{"compound": "Hf₇O₁₆Pd", "space_group": "C2/c, No. 15", "method": "r²SCAN", "volume [Å³/atom]": 12.0}
{"compound": "Ga₃O₆Rh", "space_group": "P2₁/c, No. 14", "method": "r²SCAN", "volume [Å³/atom]": 10.8}
{"compound": "Cs3ZnBr5", "space_group": "I4/mcm", "method": "r²SCAN", "volume [Å³/atom]": 39.6}
{"compound": "Sc2TaS6", "space_group": "P-31m", "method": "r2SCAN+D4", "volume [Å³/atom]": 21.3}
{"compound": "Fe₂Ni₁₃O₁₆", "space_group": "C2/m, No. 12", "method": "HSE", "volume [Å³/atom]": 9.4}
{"compound": "N₁₄Nb₁₁", "space_group": "R3, No. 146", "method": "r²SCAN", "volume [Å³/atom]": 11.4}
{"compound": "Pd₈TaTi₅", "space_group": "Pmmm, No. 47", "method": "r²SCAN", "volume [Å³/atom]": 15.5}
{"compound": "FLiMg₁₆Te₃₁Zn₁₅", "space_group": "Cm, No. 8", "method": "HSEsol", "volume [Å³/atom]": 30.6}
{"compound": "B₆ScZr₂", "space_group": "R-3m, No. 166", "method": "r²SCAN", "volume [Å³/atom]": 10.2}
{"compound": "RhTi3Se6", "space_group": "R-3", "method": "r²SCAN", "volume [Å³/atom]": 19.9}
{"compound": "Ba2NiNbO6", "space_group": "P63mc", "method": "r2SCAN+U", "volume [Å³/atom]": 13.4}
{"compound": "Mg₃Mn₃O₁₆V₄", "space_group": "R32, No. 155", "method": "r2SCAN+U", "volume [Å³/atom]": 11.4}
{"compound": "RbAl9Ti2O18", "space_group": "P-3m1", "method": "r²SCAN", "volume [Å³/atom]": 12.0}
{"compound": "Ni₂SnY₅", "space_group": "I4/mcm, No. 140", "method": "r²SCAN", "volume [Å³/atom]": 24.7}
{"compound": "SnMo2F8", "space_group": "P-1", "method": "r²SCAN", "volume [Å³/atom]": 16.8}
{"compound": "Zr4Ta9CuC11", "space_group": "P1", "system": "no spin", "method": "r²SCAN", "volume [Å³/atom]": 12.4}
{"compound": "Ti2CoNi2Ga", "space_group": "P-3m1", "method": "r²SCAN", "volume [Å³/atom]": 12.8}
{"compound": "CdInAsTe", "space_group": "Pmn21", "method": "r2SCAN+rVV10", "volume [Å³/atom]": 31.1}
{"compound": "CdTi₃", "space_group": "Pm-3n, No. 223", "method": "r²SCAN", "volume [Å³/atom]": 17.6}
{"compound": "CuNiTe4", "space_group": "P-3m1", "system": "no spin", "method": "r2SCAN+rVV10", "volume [Å³/atom]": 22.7}
{"compound": "Bi₂Sr₉Te₆", "space_group": "Cmc2₁, No. 36", "method": "r2SCAN+rVV10", "volume [Å³/atom]": 38.7}
{"compound": "Al7TiV7BO28", "space_group": "P1", "method": "r2SCANh", "volume [Å³/atom]": 11.0}
{"compound": "NScTi", "space_group": "P4/nmm, No. 129", "method": "revTPSS", "volume [Å³/atom]": 13.6}
{"compound": "GeNa₄Nb₂O₁₂Te", "space_group": "C2, No. 5", "method": "r²SCAN", "volume [Å³/atom]": 13.3}